V₃Se₄ [C2/m], (110) surface, film 6.4 angstroms in thickness / DFT-PBEsol (remark: not the ground state) / net magnetic moment μ 0.39 μB per atom
TiP2O6F2 [P-3], sheet, 1 layer / HSE06+D3 / valence band maximum below the vacuum level 9.70 eV
MgZnGa [P-6m2], (11-20) surface, 10.8 Å film / r2SCAN+D3(BJ) / density of states within about 0.2 eV of the Fermi energy 0.354 states/eV per atom
CaGa2SiN4 [I-42m] / hybrid DFT (HSE06) / calculated maximum gap around the Fermi energy 3.127 eV / calculated energy separation between the highest filled and lowest empty states 3.127 eV
V4AgTe8 [F-43m] / PBEsol+DMFT / largest screened d-shell local moment in the paramagnetic phase 1.625 μ_B / maximum instantaneous local moment of a d shell 2.387 μ_B / quasiparticle mass enhancement 1/Z 3.065
Sc₇Te [Cmcm], P(Te) defect, 1-in-4 replacement / DFT-PBEsol (remark: doubtful: it relaxed to a cell whose proportions differ from the given one's by over 8%) / substitution energy -0.45 eV
FeAl₆ [Cmcm] / DFT-PBEsol / optical reflectivity at a wavelength of 589 nm 62.58 % / real refractive index (589 nm) 4.864 / imaginary part of the refractive index at 589 nm 4.196 / real refractive index (193 nm) 0.479 / imaginary part of the refractive index at 193 nm 2.540
GaAlPSb [Pm], Se substituting for Sb (site 2 of 2), 1 in 8 / MACE-MPA-0 (machine-learned potential) / substitution energy -0.75 eV